{"formula": "ZrNiBi", "sg": "F-43m", "xc": "r2SCAN meta-GGA", "per-axis rms displacement of Zr atoms from equilibrium at 298 K [Å]": 0.087, "per-axis rms displacement of Ni atoms from equilibrium at 298 K [Å]": 0.092, "per-axis rms displacement of Bi atoms from equilibrium at 298 K [Å]": 0.080}
{"formula": "ScAgP2Se6", "sg": "P-31c", "xc": "HSE06 hybrid DFT", "ε_∞": 6.97, "optical index n": 2.64, "birefringence magnitude": 0.520, "optical reflectivity at photon energies below E_g": 0.203, "clamped-ion polarisability [Å³ per formula unit]": 38.6}
{"formula": "AgBSe2", "sg": "P-1", "xc": "r2SCAN + SOC", "remark": "The undoped crystal's own electrons and holes change the coefficient by 10 μV/K or more up to 10¹⁸ per cm³ at 900 K, and the second set's often at heavier doping and lower temperature too. Those values hang on the gap, and on giving electrons and holes the same relaxation time. r2SCAN usually makes a gap too narrow. HSE06 gives these bands a gap of 1.67 eV", "intrinsic Seebeck coefficient at 600 K [uV/K]": -330, "intrinsic Seebeck coefficient at 900 K [uV/K]": -215}
{"formula": "Bi2BaSe4", "sg": "Cmcm", "xc": "r2SCAN + SOC", "remark": "The undoped crystal's own electrons and holes change the coefficient by 10 μV/K or more up to 10¹⁸ per cm³ at 300 K, up to 10¹⁹ at 600 K and up to 10²⁰ at 900 K, and the second set's often at heavier doping and lower temperature too. Those values, of which some even have their sign reversed, hang on the gap, and on giving electrons and holes the same relaxation time. r2SCAN usually makes a gap too narrow. HSE06 gives these bands a gap of 0.38 eV", "undoped electrical conductivity over relaxation time along the c axis at 300 K [×10¹⁸ per Ω m s]": 0.0080, "undoped electrical conductivity over relaxation time along the c axis at 600 K [×10¹⁸ per Ω m s]": 0.32, "undoped electrical conductivity over relaxation time along the c axis at 900 K [×10¹⁸ per Ω m s]": 1.2}